* SmNi3Zn9 (space group C2/m), (11-1) surface, no spin: DFT (r2SCAN) surface formation energy 1.39 J/m²
* ScCu2In5(010) (space group Cmcm), slab: large: BEEF-vdW, on RPBE's structures adsorption energy ΔE_H calculated with the BEEF-vdW functional 0.11 eV, adsorption energy ΔE_S calculated with the BEEF-vdW functional -1.64 eV, ΔE_H* − ΔE_S* from BEEF-vdW 1.76 eV
* ordered ScMg0.5Hg0.5(111) (space group Fm-3m): DFT (r2SCAN) (remark: perhaps lowered by a distortion) surface formation energy 1.27 J/m²
* Zr4ON3 (space group Cmmm): DFT (r2SCAN) ΔE_f -2.11 eV atom⁻¹
* La8Ge3SbTe4 (space group R-3m): r²SCAN+rVV10 modulus of elasticity in shear 34 GPa, modulus of elasticity in tension 86 GPa
* L10 MnGa: DFT (r2SCAN) ΔE_f -0.24 eV atom⁻¹
* AgAlSnS4(110) (space group P4122): DFT (r2SCAN) surface formation energy 0.46 J/m²
* ordered Sr0.5Ca0.5O2 (space group C2): hybrid DFT (HSE06) theoretical direct gap E_g^dir 5.70 eV
* Hg2ZnTe3 (space group Cc): hybrid DFT (HSE06) theoretical direct gap E_g^dir 0.65 eV, bandgap calculated with spin–orbit coupling (SOC) 0.36 eV
* LaNiGeH (space group P4/nmm): DFT (r2SCAN) volumetric mass density 6.83 g/cm3, energy above the lowest-energy combination of other phases -32 meV per atom, cohesive energy 4.45 eV atom⁻¹, DOS at E_F 0.58 per eV per atom
* Zn2P2S6 (space group C2/m): HSE06+D3 magnetization M 0.00 μB per atom
* V5Ga2C3 (space group R-3m): DFT (r2SCAN) ΔE_f -0.60 eV atom⁻¹